First-principles data

When an O dangling bond (backed by one Si) with Cl in place of the O near the interface of SiO2 on Si0.75Ge0.25(110) strained to Si (depth in a-SiO₂ = 5.8 Å, relative to interface 1) is calculated with hybrid DFT (HSE06) (remark: one site in one model; shallow levels aren't counted), the q (E_VBM ≤ EF ≤ E_CBM, Si₀.₇₅Ge₀.₂₅) is 0.00 e.